Simulation summary

## hexagonal intermetallic ScAu₄Sn in P6/mmm, #191
DFT (LDA) results
remark: doubtful: it includes the strain energy of another functional's geometry
heat of formation: -0.39 eV per atom

## rhombohedral Ga₇NP₃Bi₃ in R3m, #160
DFT (PBEsol) results
heat of formation: 0.03 eV per atom

## tetragonal sodium zinc arsenate in I4̄, #82
r2SCAN-L results
heat of formation: -1.60 eV per atom

## tetragonal intermetallic Zr₄CdAg in P4/mmm, #123
DFT (r2SCAN) results
heat of formation: -0.12 eV per atom

## orthorhombic GaAlBP₃ in C222₁, #20
optB88-vdW results
remark: doubtful: it includes the strain energy of another functional's geometry
heat of formation: -0.42 eV per atom

## Ba3GeS3O2 in Cmm2
DFT (r2SCAN) results
heat of formation: -2.14 eV per atom

## AuSb in I4/mmm
hybrid DFT (HSE06) results
remark: doubtful: it includes the strain energy of another functional's geometry
heat of formation: 0.03 eV per atom

## orthorhombic intermetallic Mg₃TaNb₂Pt₆ in Cmmm, #65
DFT (r2SCAN) results
heat of formation: -0.81 eV per atom